First-principles data

compound & space group & functional & result \\
\hline
In6SnI8 & R-3 & r²SCAN+rVV10 & computed least direct gap 2.14 eV; computed band gap with spin-orbit coupling 2.03 eV \\
intermetallic Y3Pd4Al7 & C2/m & r²SCAN & reflectance (450 nm) 53 %; reflectance (550 nm) 60 %; reflectance (633 nm) 63 %; reflectance (650 nm) 64 % \\
intermetallic TiPd7 & I4/mmm & r²SCAN & shear modulus 66.8 GPa; Young's modulus 179 GPa; Poisson ratio 0.34; density 11.1 g/cm³; hydrostatic bulk modulus 187 GPa; universal anisotropy index 1.2 \\
Mn3CrP6Te2O24 & P1 & r²SCAN+U & bulk over shear modulus 1.48; longitudinal sound speed 4.62 km/s; transverse sound speed 2.76 km/s; mean sound speed 3.05 km/s; Debye temperature 388 K; minimum lattice thermal conductivity 1.0 W/(m K) \\
BiSb3O9 & P21/m & r²SCAN & elastic constant (C44) 59.1 GPa; elastic constant (C55) 111 GPa; elastic constant (C66) 76.6 GPa; elastic constant (C15) 7.6 GPa; elastic constant (C25) 16.7 GPa; elastic constant (C35) 10.8 GPa \\
SrMn2(PO4)2 & R-3 & r²SCAN+U & electron density of states mass 0.47 m_e; effective density of conduction states at 300 K 8.1e+18 per cm³; distance to the next conduction band of its spin 0.34 eV; hole mass 9.8 m_e; hole density of states mass 22 m_e; effective density of valence states at 300 K 2.5e+21 per cm³ \\
Na2Li2ZrO4 (sodium lithium zirconium oxide) & C2/m & r²SCAN & formation energy -2.50 eV/atom \\
V3TeCl7 & P3m1 & r²SCAN+U+rVV10 & field gradient Vzz (V) 6.97 ×10²¹ V/m²; field gradient's asymmetry (V) 0.06; quadrupole coupling size (V) 8.77 MHz; highest NQR line (V) 1.88 MHz; field gradient Vzz (Te) -3.63 ×10²¹ V/m²; field gradient's asymmetry (Te) 0.07 \\